DFT results

Q: What does HSE06 hybrid DFT give for V(N) in ZnC6H2O4N2·2H2O (No. 2)?
A: The acceptor ionization energy (-/0) is 2.35 eV and the (-/0) charge transition level below the CBM is 1.25 eV.

Q: What does r²SCAN with HSE06 band edges give for Cl on O's site in CaGeO3 wollastonite (P-1) (site 2i at 0.23 0.64 0.54, in the growth that favours it most)?
A: The defect formation energy with E_F halfway between the VBM and CBM is 1.01 eV.

Task: estimate the r²SCAN with HSE06 band edges result for Cu(In) in Cu2In2TeS3 (No. 5) (in the growth that favours it most) (remark: further charges may be stable).
Answer: ΔE_f(q = -2) with the Fermi energy at the VBM 2.07 eV

Q: What does r2SCAN meta-GGA give for the (100) surface of BaRhIn2 (Cmcm) (ending in BaRhIn2 over BaRhIn2)?
A: The specific surface energy is 0.92 J m⁻².

Q: What does r²SCAN with HSE06 band edges give for Cl(O) in Li8Nb2O9 (No. 2) (site 2i at 0.42 0.36 0.06) (remark: further charges may be stable)?
A: The zero-phonon line for hole capture in charge state 0 is 3.95 eV, the Franck-Condon shift d_FC for capture of a hole by a center of charge 0 is 0.94 eV, the mean phonon energy of the q → q + 1 hole-capture transition with q = 0 is 86 meV, the lower bound on the Huang–Rhys factor S for hole capture in charge state 0 is 10.9, the classical barrier for nonradiative hole capture in charge state 0 is 2.42 eV and the peak emission energy E_em for hole capture at charge 0 (if radiative) is 3.01 eV.

Q: What does HSE06 hybrid DFT give for O(i) in alpha-Ga2O3?
A: The FWHM at 300 K of the luminescence from electron capture by a centre of charge +1 is 0.91 eV.

Task: estimate the HSE06 hybrid DFT result for the (V(Ga) + Be(Ga)) complex in alpha-GaN (remark: Be_Ga–v_Ga(+1) can rearrange into a lower defect; the host may rearrange around Be_Ga–v_Ga(+1); Be_Ga–v_Ga can rearrange into a lower defect).
Answer: total magnetisation (charge state +1) 1 μB

Task: estimate the HSE06 hybrid DFT result for SrMg2As2(10-12) (No. 164) (terminated by a half layer of Sr over Mg, from the bulk band edges).
Answer: CBM depth below vacuum 1.70 eV

Task: estimate the r2SCAN meta-GGA result for Ti2Fe2RhIrAl2(100) (No. 115) (terminated by TiFeIrAl over TiFeRhAl).
Answer: work function 4.61 eV

Q: What does r²SCAN with HSE06 band edges give for V(S) in Cu3NbSe2S2 (No. 35)?
A: The number of unpaired electrons (q = +1) is 1, the number of unpaired electrons (q = 0) is 0.00 and the number of unpaired electrons (q = -1) is 1.

Q: What does r2SCAN meta-GGA give for Ba2Sr3InAl5(10-11) (No. 187) (terminated by BaAl over 2 Sr)?
A: The work function is 2.33 eV.

Task: estimate the r²SCAN+rVV10 with HSE06 band edges result for AuAlTe2 (Ibam).
Answer: depth of the n-type pinning level below E_C 0.27 eV

Q: What does r²SCAN with HSE06 band edges give for Mn(Zn) in Zn4V2O9 (No. 4) (site 2a at 0.28 0.7 0.39)?
A: The emission linewidth at 300 K for hole capture by the 0 charge state is 0.60 eV.

Task: estimate the r²SCAN+rVV10 result for CsAlBr4(100) (No. 62) (terminated by Br over Cs).
Answer: occupied surface-state level above the bulk VBM 0.22 eV and mean tensile surface stress (τ_11 + τ_22)/2 0.1 N/m

Task: estimate the DD-RSH-CAM result for N vacancy in Zn2SnSiN4 (Pmn21) (site 2a at 0 0.68 0.33).
Answer: (+/2+) charge transition level above the VBM 0.47 eV and (+/2+) charge transition level below the CBM 2.54 eV

Q: What does r2SCAN meta-GGA give for a neutral Ba vacancy in BaCuV2O7 (Pnma) (Ba-rich)?
A: The defect formation energy without geometry optimisation is 10.68 eV and the net moment change is 0.0 μB.